Computed values

near-interface N-Si2 dangling bond in the Si₃N₄/Si(001) system, 3.0 Å into the amorphous Si3N4 from interface 1, total charge 0, reaction: N-H → bare N + H on a nearby anion
functional: r²SCAN + transition-state theory with a kT/h prefactor
remark: one path at one site in one model; not checked against measurements
decadic logarithm of the forward rate constant in 1/s, corrected for zero-point energy, at 125 °C: -10.2
decadic logarithm of the forward rate constant in 1/s, corrected for zero-point energy, at 400 °C: -0.5
log10 of the backward rate constant in s⁻¹, including ZPE correction, at 125 °C: 0.6
log10 of the backward rate constant in s⁻¹, including ZPE correction, at 400 °C: 5.8

an O vacancy near the interface of Al-doped HfO2/SiO2 on Si(001), 0.8 Å into the amorphous SiO2 from interface 2, the first interface of SiO2 with HfO2, total charge 0, reaction: Si-Si + HF → Si-F + H-Si
functional: RPBE + transition-state theory with a kT/h prefactor
remark: one path at one site in one model; may include a change elsewhere in the stack; not checked against measurements
decadic logarithm of the forward rate constant in 1/s, corrected for zero-point energy, at 125 °C: 2.5
decadic logarithm of the forward rate constant in 1/s, corrected for zero-point energy, at 400 °C: 7.0
log10 of the backward rate constant in s⁻¹, including ZPE correction, at 125 °C: -11.1
log10 of the backward rate constant in s⁻¹, including ZPE correction, at 400 °C: -1.1

N dangling bond back-bonded to two Si atoms near the nitrided SiO₂/Si₀.₇₅Ge₀.₂₅(110) interface, with the Si₀.₇₅Ge₀.₂₅ strained to Si, 0.3 Å into the amorphous SiO2 from interface 2, total charge 0, reaction: N-H + H′2 → N-H′ + HH′
functional: r²SCAN+rVV10 + transition-state theory with a kT/h prefactor
remark: one path at one site in one model; the same calculation in HSE06 missed its lab check
decadic logarithm of the forward rate constant in 1/s, corrected for zero-point energy, at 125 °C: -27.0
decadic logarithm of the forward rate constant in 1/s, corrected for zero-point energy, at 400 °C: -10.4
log10 of the backward rate constant in s⁻¹, including ZPE correction, at 125 °C: -26.9
log10 of the backward rate constant in s⁻¹, including ZPE correction, at 400 °C: -10.4

an O vacancy near the interface of HfO2 on GaN(0001), 0.8 Å into the amorphous HfO2 from interface 1, the Ga face, (0001), of GaN against HfO2, total charge +2, reaction: H in the O vacancy + H on a nearby anion → the vacancy + H2
functional: HSE06 + transition-state theory with a kT/h prefactor
remark: one path at one site in one model; may include a change elsewhere in the stack; the reactants have a lower arrangement; not checked against measurements
decadic logarithm of the forward rate constant in 1/s, corrected for zero-point energy, at 125 °C: -2.7
decadic logarithm of the forward rate constant in 1/s, corrected for zero-point energy, at 400 °C: 3.9

an O vacancy near the interface of GeO2 on Ge(001) (model 2), 1.5 Å into the Ge from interface 1, total charge 0, reaction: Ge-Ge + H2O → Ge-OH + H-Ge
functional: HSE06 + transition-state theory with a kT/h prefactor
remark: one path at one site in one model; not checked against measurements
decadic logarithm of the forward rate constant in 1/s, corrected for zero-point energy, at 125 °C: -12.3
decadic logarithm of the forward rate constant in 1/s, corrected for zero-point energy, at 400 °C: -1.8

N(Ga)2(Al) dangling-bond defect near the interfaces of SiO₂ with the polar faces of Al₀.₂₅Ga₀.₇₅N, 0.8 Å into the Al0.25Ga0.75N from interface 2, the N face, (000-1), of Al0.25Ga0.75N against SiO2, total charge 0, reaction: N-H → bare N + H on a nearby anion
functional: HISS + transition-state theory with a kT/h prefactor
remark: one path at one site in one model; not checked against measurements
decadic logarithm of the forward rate constant in 1/s, corrected for zero-point energy, at 125 °C: -5.1
decadic logarithm of the forward rate constant in 1/s, corrected for zero-point energy, at 400 °C: 2.5
log10 of the backward rate constant in s⁻¹, including ZPE correction, at 125 °C: 11.0
log10 of the backward rate constant in s⁻¹, including ZPE correction, at 400 °C: 12.0

SiO₂/Si₀.₅Ge₀.₅(001) interface with the Si₀.₅Ge₀.₅ strained to Si, Si dangling bond (backed by two Si and one Ge, a centre of the Pb family) near the interface, 0.9 Å into the Si0.5Ge0.5 from interface 1, total charge 0, reaction: Si-H + HF → Si-F + H2
functional: HISS + transition-state theory with a kT/h prefactor
remark: one path at one site in one model; not checked against measurements
decadic logarithm of the forward rate constant in 1/s, corrected for zero-point energy, at 125 °C: -7.6
decadic logarithm of the forward rate constant in 1/s, corrected for zero-point energy, at 400 °C: 1.0

a regular O atom near the interface of amorphous SiO2 on β-Ga2O3(-201), 0.4 Å into the amorphous SiO2 from interface 1, total charge +1, reaction: O-H → H on another O, sought towards the channel's middle
functional: HSE06 + transition-state theory with a kT/h prefactor
remark: one path at one site in one model; the reactants have a lower arrangement; not checked against measurements
decadic logarithm of the forward rate constant in 1/s, corrected for zero-point energy, at 125 °C: -0.3
decadic logarithm of the forward rate constant in 1/s, corrected for zero-point energy, at 400 °C: 5.4